Calculated properties

δ′-niobium mononitride [P6_3/mmc, No. 194], -1.5% uniaxial deformation along [1-100] / HSE06 / computed band-gap energy: 0.00 eV [experiment: unstrained NbN (δ, cubic, Fm-3m): band gap = 0 eV (a metal, no gap)]
Mn4Fe2Si5Ge [Imm2, No. 44] / SevenNet-0 (machine-learned potential) / volume: 13.9 Å³/atom
Zr4TiZn [P4/mmm] / HSE06 / volume: 20.9 Å³/atom
InGaSe3 [Cc] / HSEsol / CBM effective mass: 0.16 m_e